DFT results

## NaBe$_2$(BO$_3$)F$_2$ in R32, rhombohedral
r²SCAN results
crystal density: 2.52 g/cm3
decomposition energy (negative if stable): 24 meV/atom
cohesive energy: 5.77 eV per atom

## AgOCN in P2$_1$/m, monoclinic
r2SCAN+D4 results
crystal density: 4.37 g/cm3
decomposition energy (negative if stable): 231 meV/atom
measured: density 4 g/cm³ (293 K)

## TiAuAl in P6$_3$/mmc, hexagonal
r²SCAN results
crystal density: 9.19 g/cm3
decomposition energy (negative if stable): -38 meV/atom
cohesive energy: 4.46 eV per atom
density of states at the Fermi energy: 0.57 per eV per atom

## NiSi$_2$P$_3$ in Cmc2$_1$, orthorhombic
r²SCAN results
crystal density: 3.36 g/cm3
decomposition energy (negative if stable): 29 meV/atom
cohesive energy: 4.32 eV per atom
density of states at the Fermi energy: 0.21 per eV per atom